Bi2CoTiO6 (P21/c) | r2SCAN+U | electron DOS effective mass 1.4 m_e | effective DOS N_c (T = 300 K) 4.1e+19 per cm³ | E(next same-spin CB) − E(lowest CB) 0.00 eV | effective mass (holes) 1.9 m_e | density of states effective mass of holes 1.8 m_e | effective density of states at the valence band edge at room temperature 5.9e+19 per cm³